Calculated properties

Calculations on a Ga atom (neighbours O at 1.84, 1.88, 1.98 and 2.04 Å; H at 1.77 Å; nearest metal In at 3.30 Å; 1.77 Å from the defect) at an O vacancy holding one H (charge +1; as H on metal; the missing O was bonded to 1 In and 2 Ga; nearest metals Ga at 1.8 Å, Ga at 2.0 Å, In at 2.6 Å, In at 3.3 Å and In at 3.3 Å) in a-InGaO (In:Ga = 2:1) with r2SCAN meta-GGA (remark: not checked against measurements; a learned potential made the glass; without the cell's charged background, about 0.2 eV higher per unit of positive charge; with the core hole its sign may differ) yield an initial-state Ga 1s core-level shift (CLS) from the mean Ga binding energy in the defect-free film of 0.53 eV and an initial-state ΔBE(Ga 1s) vs. the same atom without the defect of 0.41 eV. With r2SCAN meta-GGA, we obtain for a Ga atom (bonded to 4 O; 3.76 Å from the defect) at an O vacancy holding one H (charge -1; as H on metal; the missing O was bonded to 3 Ga; nearest metals Ga at 1.8 Å, Ga at 1.8 Å, Ga at 1.9 Å, Zn at 3.6 Å and Ga at 3.6 Å) in a-GaZnO (Ga:Zn = 5:1) (remark: not checked against measurements; a learned potential made the glass; metals trap two of the electrons; without the cell's charged background, about 0.2 eV higher per unit of positive charge; with the core hole its sign may differ) an initial-state Ga 1s core-level shift (CLS) from the mean Ga binding energy in the defect-free film of -0.01 eV and an initial-state ΔBE(Ga 1s) vs. the same atom without the defect of 0.14 eV. Calculations on a Ga atom (bonded to 4 O; 3.47 Å from the defect) at an O vacancy holding one H (charge +1; as H on metal; the missing O was bonded to 2 Ga and 1 Zn; nearest metals Ga at 1.7 Å, Zn at 2.1 Å, Ga at 2.4 Å, Zn at 3.5 Å and Zn at 3.6 Å) in amorphous In-Ga-Zn oxide (In:Ga:Zn = 1:1:2) with r2SCAN meta-GGA (remark: not checked against measurements; a learned potential made the glass; without the cell's charged background, about 0.2 eV higher per unit of positive charge; with the core hole its sign may differ) yield an initial-state Ga 1s core-level shift (CLS) from the mean Ga binding energy in the defect-free film of 0.21 eV and an initial-state ΔBE(Ga 1s) vs. the same atom without the defect of 0.00 eV. Calculations on a Ga atom (bonded to 5 O; 3.12 Å from the defect) at interstitial H (charge -1; as H on metal; nearest metals Ga at 1.7 Å, In at 2.1 Å, Ga at 2.5 Å, Ga at 3.1 Å and Ga at 3.4 Å) in a-InGaO (In:Ga = 1:2) with r2SCAN meta-GGA (remark: not checked against measurements; a learned potential made the glass; usually not the lowest form at this charge; without the cell's charged background, about 0.2 eV higher per unit of positive charge; with the core hole its sign may differ) yield an initial-state Ga 1s core-level shift (CLS) from the mean Ga binding energy in the defect-free film of 0.40 eV and an initial-state ΔBE(Ga 1s) vs. the same atom without the defect of 0.06 eV. With r2SCAN meta-GGA, we obtain for a Ga atom (bonded to 4 O; 2.89 Å from the defect) at an O vacancy with one H 2.9 Å away (charge -1; as H on metal; the missing O was bonded to 2 In, 1 Ga and 1 Zn; the metals nearest to the vacant site are In at 1.4 Å, Ga at 1.7 Å, In at 2.5 Å, Zn at 2.5 Å and In at 3.6 Å) in a-InGaZnO (In:Ga:Zn = 3:1:1) (remark: not checked against measurements; a learned potential made the glass; metals trap two of the electrons, and in HSE06 such forms are almost never as stable as charge +1; without the cell's charged background, about 0.2 eV higher per unit of positive charge; with the core hole its sign may differ) an initial-state Ga 1s core-level shift (CLS) from the mean Ga binding energy in the defect-free film of 0.22 eV and an initial-state ΔBE(Ga 1s) vs. the same atom without the defect of 0.29 eV. With r2SCAN meta-GGA, we obtain for a Ga atom (bonded to 4 O; to 5 O without the defect; 2.38 Å from the defect) at an O vacancy (charge +2; the missing O was bonded to 3 Ga; nearest metals Ga at 1.9 Å, Ga at 2.4 Å, Ga at 2.7 Å, Ga at 3.0 Å and Ga at 3.2 Å) in amorphous Ga2O3 (remark: not checked against measurements; a learned potential made the glass; without the cell's charged background, about 0.2 eV higher per unit of positive charge; with the core hole its sign may differ) an initial-state Ga 1s core-level shift (CLS) from the mean Ga binding energy in the defect-free film of 0.40 eV and an initial-state ΔBE(Ga 1s) vs. the same atom without the defect of 0.37 eV. Calculations on a Ga atom (bonded to 4 O; 3.44 Å from the defect) at an O vacancy holding two H (charge +2; as one H on metal and a hydroxyl; the missing O was bonded to 2 Ga and 2 Zn; nearest metals Zn at 1.5 Å, Ga at 1.9 Å, Zn at 2.2 Å, Ga at 2.3 Å and Ga at 3.3 Å) in a-InGaZnO (In:Ga:Zn = 1:3:2) with r2SCAN meta-GGA (remark: not checked against measurements; a learned potential made the glass; without the cell's charged background, about 0.2 eV higher per unit of positive charge; with the core hole its sign may differ) yield an initial-state Ga 1s core-level shift (CLS) from the mean Ga binding energy in the defect-free film of -0.34 eV and an initial-state ΔBE(Ga 1s) vs. the same atom without the defect of -0.27 eV. With r2SCAN meta-GGA, we obtain for a Ga atom (bonded to 6 O; 3.92 Å from the defect) at an O vacancy (charge 0; the missing O was bonded to 3 Ga; nearest metals Ga at 1.4 Å, Ga at 1.8 Å, Ga at 2.2 Å, Ga at 3.4 Å and Ga at 3.4 Å) in a-InGaO (In:Ga = 1:5) (remark: not checked against measurements; a learned potential made the glass; with the core hole its sign may differ) an initial-state Ga 1s core-level shift (CLS) from the mean Ga binding energy in the defect-free film of -0.32 eV and an initial-state ΔBE(Ga 1s) vs. the same atom without the defect of -0.01 eV. With r2SCAN meta-GGA, we obtain for a Ga atom (bonded to 4 O; 2.88 Å from the defect) at interstitial H (charge -1; as a hydroxyl; nearest metals Ga at 2.2 Å, Zn at 2.4 Å, Zn at 2.5 Å, Ga at 2.5 Å and Zn at 2.6 Å) in a-InGaZnO (In:Ga:Zn = 1:2:1) (remark: not checked against measurements; a learned potential made the glass; metals trap two of the electrons, and in HSE06 such forms are almost never as stable as charge +1; includes a lasting rearrangement of the glass; without the cell's charged background, about 0.2 eV higher per unit of positive charge; with the core hole its sign may differ) an initial-state Ga 1s core-level shift (CLS) from the mean Ga binding energy in the defect-free film of 0.10 eV and an initial-state ΔBE(Ga 1s) vs. the same atom without the defect of 0.06 eV. Calculations on a Ga atom (bonded to 5 O; 3.85 Å from the defect) at an O vacancy (charge 0; the missing O was bonded to 2 Ga and 1 Zn; nearest metals Ga at 1.4 Å, Ga at 1.5 Å, Zn at 2.1 Å, Zn at 3.1 Å and Ga at 3.1 Å) in amorphous Ga-Zn oxide (Ga:Zn = 2:1) with r2SCAN meta-GGA (remark: not checked against measurements; a learned potential made the glass; with the core hole its sign may differ) yield an initial-state Ga 1s core-level shift (CLS) from the mean Ga binding energy in the defect-free film of 0.10 eV and an initial-state ΔBE(Ga 1s) vs. the same atom without the defect of -0.07 eV. With r2SCAN meta-GGA, we obtain for a Ga atom (bonded to 4 O; 2.76 Å from the defect) at an O vacancy (charge +2; the missing O was bonded to 3 Ga; nearest metals Ga at 2.2 Å, Ga at 2.2 Å, Ga at 2.8 Å, Ga at 2.9 Å and Ga at 3.5 Å) in amorphous In-Ga oxide (In:Ga = 1:1) (remark: not checked against measurements; a learned potential made the glass; without the cell's charged background, about 0.2 eV higher per unit of positive charge; with the core hole its sign may differ) an initial-state Ga 1s core-level shift (CLS) from the mean Ga binding energy in the defect-free film of 0.40 eV and an initial-state ΔBE(Ga 1s) vs. the same atom without the defect of 0.22 eV. Calculations on a Ga atom (bonded to 4 O; 4.00 Å from the defect) at interstitial H (charge -1; as H on metal; nearest metals Zn at 1.6 Å, Zn at 1.8 Å, Zn at 3.0 Å, Zn at 3.6 Å and Ga at 3.7 Å) in a-InGaZnO (In:Ga:Zn = 3:1:2) with r2SCAN meta-GGA (remark: not checked against measurements; a learned potential made the glass; usually not the lowest form at this charge; includes a lasting rearrangement of the glass; without the cell's charged background, about 0.2 eV higher per unit of positive charge; with the core hole its sign may differ) yield an initial-state Ga 1s core-level shift (CLS) from the mean Ga binding energy in the defect-free film of -0.12 eV and an initial-state ΔBE(Ga 1s) vs. the same atom without the defect of -0.12 eV. Calculations on a Ga atom (bonded to 4 O; 3.51 Å from the defect) at an O vacancy (charge 0; the missing O was bonded to 3 Ga; nearest metals Ga at 1.5 Å, Ga at 1.7 Å, Ga at 2.5 Å, Ga at 3.3 Å and Ga at 3.5 Å) in a-InGaZnO (In:Ga:Zn = 1:4:1) with r2SCAN meta-GGA (remark: not checked against measurements; a learned potential made the glass; with the core hole its sign may differ) yield an initial-state Ga 1s core-level shift (CLS) from the mean Ga binding energy in the defect-free film of -0.21 eV and an initial-state ΔBE(Ga 1s) vs. the same atom without the defect of -0.06 eV. With r2SCAN meta-GGA, we obtain for a Ga atom (bonded to 4 O; to 5 O without the defect; 3.05 Å from the defect) at interstitial H (charge +1; as a hydroxyl; nearest metals Zn at 2.4 Å, Zn at 2.4 Å, Zn at 2.5 Å, Ga at 2.6 Å and Zn at 2.6 Å) in a-InGaZnO (In:Ga:Zn = 1:3:6) (remark: not checked against measurements; a learned potential made the glass; without the cell's charged background, about 0.2 eV higher per unit of positive charge; with the core hole its sign may differ) an initial-state Ga 1s core-level shift (CLS) from the mean Ga binding energy in the defect-free film of 0.08 eV and an initial-state ΔBE(Ga 1s) vs. the same atom without the defect of 0.01 eV. With r2SCAN meta-GGA, we obtain for a Ga atom (bonded to 5 O; to 4 O without the defect; 3.85 Å from the defect) at interstitial H (charge -1; as H on metal; nearest metals Zn at 1.7 Å, Zn at 1.9 Å, Zn at 2.5 Å, Zn at 2.8 Å and Zn at 3.1 Å) in amorphous In-Ga-Zn oxide (In:Ga:Zn = 2:1:3) (remark: not checked against measurements; a learned potential made the glass; usually not the lowest form at this charge; includes a lasting rearrangement of the glass; without the cell's charged background, about 0.2 eV higher per unit of positive charge; with the core hole its sign may differ) an initial-state Ga 1s core-level shift (CLS) from the mean Ga binding energy in the defect-free film of -0.20 eV and an initial-state ΔBE(Ga 1s) vs. the same atom without the defect of -0.23 eV. Calculations on a Ga atom (bonded to 5 O; to 4 O without the defect; 3.48 Å from the defect) at interstitial H (charge -1; as H on metal; nearest metals Zn at 1.6 Å, In at 1.9 Å, Zn at 2.5 Å, Ga at 3.5 Å and Ga at 3.5 Å) in amorphous form of InGaZnO4 with r2SCAN meta-GGA (remark: not checked against measurements; a learned potential made the glass; usually not the lowest form at this charge; without the cell's charged background, about 0.2 eV higher per unit of positive charge; with the core hole its sign may differ) yield an initial-state Ga 1s core-level shift (CLS) from the mean Ga binding energy in the defect-free film of -0.08 eV and an initial-state ΔBE(Ga 1s) vs. the same atom without the defect of -0.13 eV. With r2SCAN meta-GGA, we obtain for a Ga atom (bonded to 4 O; 3.50 Å from the defect) at an O vacancy holding one H (charge +1; as H on metal; the missing O was bonded to 2 Ga and 1 Zn; nearest metals Ga at 1.5 Å, Ga at 2.1 Å, Zn at 2.3 Å, Ga at 3.3 Å and Ga at 3.4 Å) in a-GaZnO (Ga:Zn = 1:1) (remark: not checked against measurements; a learned potential made the glass; without the cell's charged background, about 0.2 eV higher per unit of positive charge; with the core hole its sign may differ) an initial-state Ga 1s core-level shift (CLS) from the mean Ga binding energy in the defect-free film of -0.07 eV and an initial-state ΔBE(Ga 1s) vs. the same atom without the defect of 0.15 eV. Calculations on a Ga atom (bonded to 4 O; 3.90 Å from the defect) at an O vacancy holding one H (charge +1; as H on metal; the missing O was bonded to 2 In and 2 Zn; nearest metals Zn at 2.0 Å, In at 2.1 Å, In at 2.1 Å, Ga at 3.7 Å and Ga at 3.7 Å) in a-InGaZnO (In:Ga:Zn = 5:1:6) with r2SCAN meta-GGA (remark: not checked against measurements; a learned potential made the glass; includes a lasting rearrangement of the glass; without the cell's charged background, about 0.2 eV higher per unit of positive charge; with the core hole its sign may differ) yield an initial-state Ga 1s core-level shift (CLS) from the mean Ga binding energy in the defect-free film of -0.10 eV and an initial-state ΔBE(Ga 1s) vs. the same atom without the defect of 0.08 eV. With r2SCAN meta-GGA, we obtain for a Ga atom (bonded to 4 O; 3.30 Å from the defect) at interstitial H (charge +1; as a hydroxyl; nearest metals Zn at 2.4 Å, Zn at 2.4 Å, Zn at 2.4 Å, Zn at 2.6 Å and In at 2.7 Å) in a-InGaZnO (In:Ga:Zn = 1:1:4) (remark: not checked against measurements; a learned potential made the glass; includes a lasting rearrangement of the glass; without the cell's charged background, about 0.2 eV higher per unit of positive charge; with the core hole its sign may differ) an initial-state Ga 1s core-level shift (CLS) from the mean Ga binding energy in the defect-free film of -0.34 eV and an initial-state ΔBE(Ga 1s) vs. the same atom without the defect of 0.06 eV. With r2SCAN meta-GGA, we obtain for a Ga atom (bonded to 4 O; 3.56 Å from the defect) at an O vacancy holding one H (charge +1; as H on metal; the missing O was bonded to 3 In; nearest metals In at 2.0 Å, In at 2.1 Å, In at 2.4 Å, Ga at 3.1 Å and Zn at 3.3 Å) in amorphous In-Ga-Zn oxide (In:Ga:Zn = 2:3:1) (remark: not checked against measurements; a learned potential made the glass; without the cell's charged background, about 0.2 eV higher per unit of positive charge; with the core hole its sign may differ) an initial-state Ga 1s core-level shift (CLS) from the mean Ga binding energy in the defect-free film of -0.05 eV and an initial-state ΔBE(Ga 1s) vs. the same atom without the defect of 0.00 eV. Calculations on a Ga atom (bonded to 5 O; 3.99 Å from the defect) at interstitial H (charge +1; as a hydroxyl; nearest metals Zn at 2.4 Å, Zn at 2.4 Å, In at 2.5 Å, In at 2.6 Å and Ga at 2.7 Å) in a-InGaZnO (In:Ga:Zn = 2:1:2) with r2SCAN meta-GGA (remark: not checked against measurements; a learned potential made the glass; without the cell's charged background, about 0.2 eV higher per unit of positive charge; with the core hole its sign may differ) yield an initial-state Ga 1s core-level shift (CLS) from the mean Ga binding energy in the defect-free film of 0.04 eV and an initial-state ΔBE(Ga 1s) vs. the same atom without the defect of 0.08 eV. With r2SCAN meta-GGA, we obtain for a Ga atom (neighbours O at 1.82, 1.87 and 1.89 Å; H at 1.58 Å; nearest metal Zn at 3.20 Å; 1.58 Å from the defect) at an O vacancy with one H 3.4 Å away (charge -1; as H on metal; the missing O was bonded to 1 In, 1 Ga and 2 Zn; the metals nearest to the vacant site are In at 1.4 Å, In at 2.1 Å, In at 2.1 Å, Zn at 3.0 Å and Ga at 3.4 Å) in a-InGaZnO (In:Ga:Zn = 4:2:3) (remark: not checked against measurements; a learned potential made the glass; metals trap two of the electrons, and in HSE06 such forms are almost never as stable as charge +1; without the cell's charged background, about 0.2 eV higher per unit of positive charge; with the core hole its sign may differ) an initial-state Ga 1s core-level shift (CLS) from the mean Ga binding energy in the defect-free film of 0.46 eV and an initial-state ΔBE(Ga 1s) vs. the same atom without the defect of -0.07 eV.